We ran DFT (PBEsol) on In at the Si position in Fe3Si (Fm-3m, #225) (1 out of 8) (remark: doubtful) and found that its M_tot per cell is 39.87 μB.

We ran vdW-DF2 on the (11-20) surface of Y2TeS (P63/mmc) (6.0 Å film) and found that its WF is 3.54 eV.

We ran r2SCAN meta-GGA on P at the O position (next to 2 Ir and 1 Mg) in IrMgO4 (Pnc2, #30) (1 out of 16) and found that its a-axis lattice constant is 5.205 Å, its cell length b is 4.493 Å, its unit-cell parameter c is 5.645 Å, its average bond length at the dopant site (3 nearest neighbors) is 1.986 Å and its relative change in volume per atom is 3.915 %.

We ran HSE06 hybrid DFT on a neutral vacancy on the Mo sublattice (site 4 of 5) in Mo7N8Ta (Cm, #8) (32-atom simulation cell, with respect to the elemental phases) (remark: doubtful: it includes the strain energy of another functional's geometry) and found that its E_f is 1.71 eV.

We ran r2SCAN meta-GGA on Li at the Al position (next to 1 C and 3 N) in Al8C3N4 (R-3m, #166) (1 out of 24) and found that its a-axis lattice constant is 3.208 Å, its unit-cell parameter c is 55.82 Å, its average bond length at the dopant site (4 nearest neighbors) is 2.101 Å and its relative change in volume per atom is 0.432 %.

When BaCu2Sb2Se6 (P-1) is calculated with r2SCAN meta-GGA (remark: doubtful), the hole effective mass (harmonic mean over directions) is 1.262 m0.

We ran DFT (PBEsol) on Li2O3Ta (C2/m, #12) and found that its cell volume per atom is 9.5 Å3/atom.

When Ba2Bi2Zn (Cmc21, #36) is calculated with vdW-DF-cx (remark: doubtful: it includes the strain energy of another functional's geometry), the enthalpy of formation is -0.78 eV per atom.

We ran r2SCAN meta-GGA on In at the Ge position in Co2Ge2Lu (I4/mmm, #139) (1 out of 10) and found that its mean density of states in a window of roughly ±0.4 eV centred on EF is 0.540 states/eV per atom.

When W at the Ti position (site 3 of 3) in Pd4RhTi5 (P4/mmm, #123) (1 out of 20) is calculated with r2SCAN-L, the mean density of states in a window of roughly ±0.4 eV centred on EF is 1.163 states/eV per atom.

We ran DFT (PBEsol) on a (010)-oriented surface of GeTi5 (Cmmm, #65) (6.4-Å-thick slab) and found that its WF is 4.52 eV.

When AlCNb3 (Cmcm, #63) is calculated with HISS, the mean density of states in a window of roughly ±0.4 eV centred on EF is 0.340 states/eV per atom.